cubic AuAl2 (Fm-3m), V_Al–P complex, P next to 4 Au and 6 Al
functional: r²SCAN+rVV10 on rescaled r²SCAN geometries
remark: not checked against measurements; the lowest interstitial has a host atom off its site, which may take a high barrier to reach; in the undisturbed crystal it would dissolve less, bind to vacancies more strongly and perhaps move faster
binding energy of interstitial P to the vacancy (positive if they attract, without zero-point energy): 2.37 eV
binding energy of interstitial P to the vacancy (positive if they attract, with zero-point energy from r2SCAN): 2.37 eV